Compound  Symmetry  Theory  Formation energy [eV/atom]
MoRu₃  P-6m2  r2SCAN meta-GGA  0.06
SrRhGa2  R-3m  r2SCAN meta-GGA  -0.64